Calculated properties

At the spin-polarized r²SCAN+rVV10 on geometries relaxed without spin level, a short-circuited Pt(111)/wurtzite Al₀.₆₇Sc₀.₃₃N(0001)/Pt(111) capacitor (8 cation planes thick, ordered alloy with zigzag chains of the rarer cation, fcc Pt strained to fit the film, abrupt single-domain model, with 1/3 N removed for each outermost cation at its top interface, polarized toward the top interface) (remark: not checked against measurements; includes any change in the interface's reconstruction) shows an energy change from the stoichiometric interface (relative to N2 at 0 K, uncorrected) of 2.32 eV per N removed.